| Crystal | Case | Method | Remark | Formation energy w.r.t. Al(s) + CH4(g) + NH3(g) + H2(g) [eV] |
|---|---|---|---|---|
| Al(Me-amd) adsorbed on Ru(0001) | Me-amd: N,N'-dimethylacetamidinate | r2SCAN+rVV10//rev-vdW-DF2 | the same calculation in rev-vdW-DF2 missed its lab check | 1.84 |